{"compound": "Cs2LiCrBr6", "space_group": "P-3m1", "system": "(10-10) surface, 19.3 Å film", "method": "DFT-r2SCAN", "valence band maximum below the vacuum level [eV]": 5.83}
{"compound": "(010)-oriented IrSbS surface", "space_group": "Pca2_1, #29", "system": "6.0 Å film", "method": "DFT-HSE06", "valence band maximum below the vacuum level [eV]": 5.14}
{"compound": "PtTe2", "system": "2D sheet", "method": "HISS", "valence band maximum below the vacuum level [eV]": 5.24}
{"compound": "(100)-oriented TeO2 surface", "space_group": "Ima2, #46", "system": "10.4 Å film", "method": "DFT (LDA)", "remark": "doubtful: the cells may differ in a second way, such as a distortion that only some of them made, so their differences needn't come from the stated change", "valence band maximum below the vacuum level [eV]": 7.04}
{"compound": "(100)-oriented ThCrS3 surface", "space_group": "Pnma, #62", "system": "7.1 Å film", "method": "DFT-r2SCAN", "remark": "not the ground state", "valence band maximum below the vacuum level [eV]": 4.74}
{"compound": "(110)-oriented Ti2FePtSb2 surface", "space_group": "I-42d, #122", "system": "8.5 Å film", "method": "DFT-r2SCAN", "valence band maximum below the vacuum level [eV]": 4.41}
{"compound": "(001)-oriented SrZrO3 surface", "space_group": "C2/c, #15", "system": "11.1 Å film", "method": "DFT-HSE06", "valence band maximum below the vacuum level [eV]": 6.17}
{"compound": "(110)-oriented Sr3PbTe4 surface", "space_group": "P4/mmm, #123", "system": "9.8 Å film", "method": "DFT-HSE06", "valence band maximum below the vacuum level [eV]": 4.82}
{"compound": "Hf2SnSe6", "system": "neutral Se vacancy in a sheet, 36-atom cell", "method": "DFT-r2SCAN", "valence band maximum below the vacuum level [eV]": 6.03}
{"compound": "(10-11)-oriented Li2CaAg2As2 surface", "space_group": "R-3m, #166", "system": "11.2 Å film", "method": "SCAN+rVV10", "valence band maximum below the vacuum level [eV]": 3.71}
{"compound": "(010)-oriented CdHgZnSe3 surface", "space_group": "Cm, #8", "system": "4.2 Å film", "method": "DFT-r2SCAN", "valence band maximum below the vacuum level [eV]": 5.84}
{"compound": "Ba2Zr3O8", "space_group": "C2/m", "system": "(110) surface, 5.7 Å film", "method": "DFT-PBEsol", "valence band maximum below the vacuum level [eV]": 5.07}
{"compound": "(100)-oriented MnZn2N3 surface", "space_group": "Cmc2_1, #36", "system": "4.7 Å film", "method": "HSE03", "remark": "not the ground state; doubtful: this k-mesh is coarse for a metal", "valence band maximum below the vacuum level [eV]": 5.08}
{"compound": "Li2BaGeO4", "space_group": "I-42m", "system": "(100) surface, 8.1 Å film", "method": "DFT-r2SCAN", "valence band maximum below the vacuum level [eV]": 6.10}
{"compound": "ZnGaAsS", "space_group": "R3m", "system": "(11-20) surface, 17.6 Å film", "method": "r2SCAN+D3(BJ)", "valence band maximum below the vacuum level [eV]": 5.46}
{"compound": "MgZn2O3", "space_group": "P-3m1", "system": "(10-10) surface, 5.2 Å film", "method": "DFT (LDA)", "valence band maximum below the vacuum level [eV]": 5.10}
{"compound": "Hf2Zr3Se7Te3", "space_group": "Cm", "system": "sheet, 1 layer", "method": "DFT-r2SCAN", "valence band maximum below the vacuum level [eV]": 5.17}
{"compound": "K2LaO6At", "space_group": "Fm-3m", "system": "(110) surface, 6.1 Å film", "method": "TASK", "valence band maximum below the vacuum level [eV]": 5.53}
{"compound": "(100)-oriented Rb2AsOF5 surface", "space_group": "I4mm, #107", "system": "8.9 Å film", "method": "N12", "valence band maximum below the vacuum level [eV]": 6.14}
{"compound": "(001)-oriented MgSnGe2O6 surface", "space_group": "C2/c, #15", "system": "5.4 Å film", "method": "HISS", "valence band maximum below the vacuum level [eV]": 7.37}
{"compound": "(010)-oriented Sr3Cu2O5 surface", "space_group": "Immm, #71", "system": "3.9 Å film", "method": "DFT-r2SCAN", "valence band maximum below the vacuum level [eV]": 3.57}
{"compound": "(100)-oriented anti-B-sesquioxide-type Mg3N2 surface", "space_group": "C2/m, #12", "system": "15.3 Å film", "method": "DFT-r2SCAN", "valence band maximum below the vacuum level [eV]": 4.26}
{"compound": "TiMo2S3Se3", "space_group": "Cm, #8", "system": "2D sheet, 2 layers", "method": "HSE06+D3", "remark": "doubtful", "valence band maximum below the vacuum level [eV]": 6.25}
{"compound": "(110)-oriented Sr2AuSb surface", "space_group": "Fm-3m, #225", "system": "5.5 Å film", "method": "DFT-r2SCAN", "valence band maximum below the vacuum level [eV]": 3.17}